First-principles data

| crystal | space group | functional | Fermi-level DOS including spin-orbit effects [per eV per atom] |
|---|---|---|---|
| CaYIrGa | Amm2 | r2SCAN | 0.62 |